{"compound": "Ta3NbV", "space_group": "C2/m", "system": "(100) surface, 13.2 Å film", "method": "DFT (LDA)", "DOS near E_F (about ±0.2 eV) [states/eV per atom]": 1.512}
{"compound": "Mg2Cd3SSe4", "space_group": "Cm", "method": "M06-SX", "median ħω of optical transitions [eV]": 6.615}
{"compound": "YTaO4", "space_group": "I4_1md", "system": "(110) face, 9.8 Å film", "method": "DFT (PBEsol)", "surface energy [J/m^2]": 0.9}
{"compound": "In5AlP6", "space_group": "Pmm2", "method": "DFT (r2SCAN)", "unit-cell edge length a [Å]": 4.120, "lattice parameter b [Å]": 12.38, "cell parameter along the c axis [Å]": 5.821}
{"compound": "YGa2Sb", "space_group": "P4/mmm", "system": "point defect Ge_Sb, 1 in 8", "method": "DFT (r2SCAN)", "DOS near E_F (about ±0.4 eV) [states/eV per atom]": 0.363}
{"compound": "SrPtSb", "space_group": "P-6m2", "method": "r2SCAN+SOC", "DOS near E_F (about ±0.2 eV) [states/eV per atom]": 0.484, "mean Fermi velocity ⟨v_F⟩ [10⁵ m/s]": 6.172}
{"compound": "MgSc2Co", "space_group": "P4/mmm", "system": "point defect Zr_Sc, 1 in 16", "method": "HISS", "net spin magnetization integrated over the cell [Bohr magnetons]": 9.133, "maximum site-projected spin moment [Bohr magnetons]": 1.758}
{"compound": "Ta2W3C5", "space_group": "P-6m2", "system": "point defect C_i⁰, 40-atom cell, from the pure elements", "method": "vdW-DF3-opt2", "remark": "doubtful: it includes the strain energy of another functional's geometry", "formation energy E_f [eV]": 0.2}
{"compound": "Sn5PbO8", "space_group": "P2/m", "method": "hybrid DFT (HSE06)", "remark": "doubtful: it includes the strain energy of another functional's geometry", "energy relative to the composition-weighted average of Pb3O4 and Sn3O4 in their Pbam forms [meV/atom]": 122.4}
{"compound": "VRh2", "system": "(100)-cut slab, about 10 Å thick, with Cu for the outermost Rh", "method": "DFT (PBEsol)", "WF [eV]": 4.7}
{"compound": "NaFeGe2O6 pyroxene", "system": "point defect V_O⁰ (2-fold site), 40-atom cell", "method": "DFT (PBEsol)", "remark": "not the ground state", "net spin magnetization integrated over the cell [Bohr magnetons]": 20, "maximum site-projected spin moment [Bohr magnetons]": 3.869}
{"compound": "MgAl2Se4", "space_group": "I-4", "system": "point defect Sb_Se, 1 in 20", "method": "DFT (PBEsol)", "calculated width of the largest electronic gap close to E_F [eV]": 1.198, "calculated HOMO-LUMO energy gap ΔE_HL [eV]": 0.413}
{"compound": "Ta2CN", "space_group": "P-6m2", "system": "(11-20) face, 4.5 Å film", "method": "DFT (r2SCAN)", "avg. NN distance r_NN [Å]": 2.095, "vertical distance between the film's topmost and bottommost nuclei [Å]": 2.795, "smallest interatomic separation [Å]": 2.046}
{"compound": "rutile SnO2", "space_group": "P42/mnm", "system": "(101) surface, 8.0 Å film", "experimental value": "bulk SnO2 (rutile, P42/mnm): band gap 3.5 eV", "method": "HSE12", "calculated lowest direct bandgap [eV]": 2.707}
{"compound": "orthorhombic perovskite BaTiO3", "system": "point defect Ir_Ti, 1 in 6", "method": "MACE-MPA-0+D3(BJ) (machine-learned potential)", "energy of substitution [eV]": 7.7}
{"compound": "Ti2Nb5Mo", "space_group": "I4/mmm", "system": "(100) face, 11.4 Å film", "method": "rev-vdW-DF2", "calculated E_g [eV]": 0.0}
{"compound": "ScFeIrRh", "space_group": "F-43m", "system": "(110) face, 6.5 Å film", "method": "DFT (r2SCAN)", "DOS near E_F (about ±0.2 eV) [states/eV per atom]": 0.571, "spin polarization P close to the Fermi level [%]": -44.85, "maximum site-projected spin moment [Bohr magnetons]": 3.426}
{"compound": "MgCdHg3S5", "space_group": "R3m", "system": "(11-20) face, 6.2 Å film", "method": "HSEsol", "calculated E_g [eV]": 2.2}
{"compound": "Li2AgAsS4", "space_group": "I-42m", "system": "(100) surface, 11.1 Å film", "method": "r2SCAN+rVV10", "ionization energy [eV]": 6.1}
{"compound": "LaBiAl2O6", "space_group": "Imm2", "system": "point defect P_O (site 2 of 3), 16.7% P", "method": "DFT (r2SCAN)", "remark": "doubtful", "net spin magnetization integrated over the cell [Bohr magnetons]": 0.037, "maximum site-projected spin moment [Bohr magnetons]": 0.019}
{"compound": "Sc2CrC2", "space_group": "C2/m", "system": "(001) face, 5.5 Å film", "method": "hybrid DFT (HSE06)", "DOS near E_F (about ±0.2 eV) [states/eV per atom]": 0.388}
{"compound": "D022 VAl3", "system": "point defect Ga_Al (site 1 of 2), 1 in 27", "method": "BEEF-vdW", "DOS near E_F (about ±0.4 eV) [states/eV per atom]": 0.295}
{"compound": "Sn4GeSe5", "space_group": "I4", "method": "DFT (PBEsol)", "ΔH_f [eV/atom]": -0.4}
{"compound": "SnBiSe3", "space_group": "P2_1/m", "system": "(010) face, 4.0 Å film", "method": "r2SCAN+D3(BJ)+SOC", "electron affinity χ [eV]": 4.6}